Computed values

- aqueous oxidation of the SiF-Si back bond at a corner site of an H-capped Si10 cluster modelling silicon (111), by HO₂⁻, 3 additional explicit water molecules, 1 M etchant, stepwise oxidation: LC-ωPBE-D3(BJ)/SMD//B3LYP-D4 (remark: this method missed its lab check) Gibbs energy of the intermediate relative to the separated reactants (with the bond whole, 25 °C) 18.9 kJ/mol, Gibbs energy of the second transition state relative to the separated reactants (Si-O forms, Si-Si breaks, O-O breaks and H transfer, 25 °C) 67.3 kJ/mol
- aqueous oxidation of the Si-Si bond of Si(OSiH3)(SiH3)(OH)-SiH3 (a cluster model of silicon with oxygen) by peracetic acid, 3 additional explicit water molecules, 1 M etchant, stepwise oxidation: LC-ωPBE-D3(BJ)/SMD//B3LYP-D4 (remark: this method missed its lab check) Gibbs energy of the intermediate relative to the separated reactants (adduct, 25 °C) 67.3 kJ/mol, Gibbs energy of the second transition state relative to the separated reactants (Si-O forms, Si-Si breaks and O-O breaks, 25 °C) 97.7 kJ/mol